Crystal & Space group & Method & Remark & Cell volume per atom [Å³ per atom] \\
\hline
PdCuIn4 & I422 & r2SCAN meta-GGA & - & 20 \\
trigonal Cd$_3$S$_2$Te & P3m1 & PET-OMat-S (machine-learned potential) & - & 29 \\
tetragonal Sc$_5$PtAu$_4$ & P4/mmm & PET-OMat-S (machine-learned potential) & - & 19 \\
Cd2STe & I-42d & DFT (PBEsol) & - & 29 \\
tetragonal LiAgAl$_2$S$_4$ & I-4 & PET-OMAD-S+D3(BJ) (machine-learned potential) & - & 19 \\
monoclinic BiInTe$_3$ & Cm & rVV10 & - & 34 \\
trigonal Y$_2$ZrZn$_3$ & P-3m1 & r2SCAN meta-GGA & - & 21 \\
tetragonal Nb$_4$Ru$_4$CN$_3$ & I4mm & GAM & - & 12 \\
tetragonal Ni$_2$AuZn & P4/mmm & HISS & doubtful: the cell isn't fully relaxed & 14 \\
tetragonal SnGe$_2$Si$_5$ & P-42m & GFN1-xTB (tight binding) & - & 24 \\
rhombohedral RbNa$_2$Au$_3$Bi$_2$ & R-3m & HSE12 & - & 29 \\
tetragonal Y$_2$MnAsO$_8$ & I-4m2 & PET-OMat-S (machine-learned potential) & - & 13 \\
tetragonal NbCuAl & I4mm & r2SCAN meta-GGA & - & 15 \\
orthorhombic CaPb$_4$S$_5$ & Immm & r2SCAN meta-GGA & - & 26 \\
cubic HoB$_{12}$ & Fm-3m & r2SCAN meta-GGA & - & 8 \\
orthorhombic Nb$_5$VMoMn & Amm2 & SevenNet-0 (machine-learned potential) & - & 16 \\